1. Sc₄FeCo₃, (100) slab, ~9 Å thick ({110} of the parent cubic lattice): PBEsol workfunction 4.00 eV
2. ordered Bi₂Se₀.₅Te₂.₅ [Imm2, no. 44]: r2SCAN+rVV10 average DOS within approximately ±0.4 eV of the Fermi level 0.578 states/eV per atom
3. TiTa2Mo5 [I4/mmm], neutral Ti-on-Ta antisite, 32-atom cell, from the pure elements: PET-OMAD-S (machine-learned potential) formation enthalpy 0.16 eV
4. BaTiS₄ [C2/c, no. 15], (001) surface, 13.9 Å thick: HISS EA 3.46 eV
5. BaCaAg2TeSF2 [Imm2]: r2SCAN (remark: doubtful: the cell and its end members may not have kept one structure) BaCaAg₂Te₂F₂–BaCaAg₂S₂F₂ mixing energy (P4mm endmembers as reference) 23.91 meV/atom
6. TaGeTe₄ [Cmc2₁, no. 36], free-standing 2D crystal, 1 ML: LDA (remark: doubtful) average DOS within approximately ±0.2 eV of the Fermi level 0.459 states/eV per atom
7. SrPd₁₂ [Immm, no. 71], Ag_Pd defect (site 2 of 3), 1/24 substitution: r2SCAN average DOS within approximately ±0.4 eV of the Fermi level 1.210 states/eV per atom
8. MnFeB₂ [Amm2, no. 38], (010) surface, 7.2 Å thick: PBEsol net magnetic moment μ 0.85 μ_B/atom
9. α-MoO3 [Pnma], Gd substituting for Mo, 25% Gd: r2SCAN+rVV10 total magnetic moment per cell 6 μB, maximum local spin moment 6.749 μB
10. D022 TaPd3 [I4/mmm], Lu substituting for Pd (site 1 of 2), 1 in 27: HSE06 (remark: doubtful: it includes the strain energy of another functional's geometry) substitutional energy 1.62 eV
11. Zn₂WO₄ [C2/c, no. 15]: PBEsol K0 90 GPa
12. Cu₂HfSSe₂ [C2/m, no. 12], (001) surface, 6.6 Å thick: PBEsol ionization energy 4.33 eV